Simulation summary

LDA gives TiRu2 in Cmcm a density of states within about 0.2 eV of the Fermi level of 1.172 states/eV per atom.

LDA gives intermetallic MnIr3 in P2/m (remark: doubtful: it includes the strain energy of another functional's geometry) a formation energy of -0.02 eV/atom.

PET-OMat-S (machine-learned potential) gives CaCd2Zn2Te5 (calcium cadmium zinc telluride) in Imm2 a formation energy of -0.63 eV/atom.

MACE-MPA-0 (machine-learned potential) predicts that intermetallic La5YAu4Zn2 in I4mm (remark: without LO-TO splitting) has a highest zone-center phonon frequency of 119 cm-1.

r²SCAN gives ordered GaP0.5Sb0.5 in Cm a formation energy of -0.31 eV/atom.

HSE06 predicts that Y2SiTe in I41/amd (remark: doubtful: it includes the strain energy of another functional's geometry) has a formation energy of -1.26 eV/atom.

r²SCAN predicts that Ga2PbS2Se2 in Cccm has a mean electron effective mass of 0.39 m_e.

HSE06 gives Ra4Ba2As3I3 in P-1 a density of 5.511 g/cm³, a mean distance to the nearest neighbour of 3.424 Å, a lattice constant a of 8.537 Å, a lattice constant b of 8.538 Å, a lattice constant c of 8.978 Å and a mean distance from Ra to its 3 nearest neighbours of 3.353 Å.